compound	space group	case	functional	remark	result
hafnium oxide (HfO2)	Pca2_1	Sr–Y complex (Sr_Hf–Y_Hf), lowest-energy configuration for each charge state	hybrid DFT (HSE06)	the pair may not be bound; not checked against measurements	relaxation volume for q = -3, E_F at the VBM 23.4 Å³; relaxation volume (charge state -3, electron reservoir at the CBM) 19.2 Å³; biaxial strain coefficient of the formation energy ((001) plane, tensile strain positive) in charge state -3, Fermi energy at the valence-band maximum -414 meV/%; strain derivative of the defect formation energy under uniaxial tension along [100], charge state -3, Fermi level at the VBM -59 meV/%
N_O point defect close to the interface of amorphous Al2O3 on amorphous InGaZnO4	-	site in the amorphous Al2O3 film, 2.6 Å off interface 2, CN = 2 (Al)	hybrid DFT (HSE06)	one site in one model; its depth differs with its charge	M_tot (spin) for charge state +4 1 μB; nearest-neighbor distance of the N atom, to O, charge state +4 1.320 angstrom; IAO partial charge on N (charge state +4) 0.13 e; largest Hirshfeld-projected spin on any one atom, an N atom, charge state +4 0.63 μB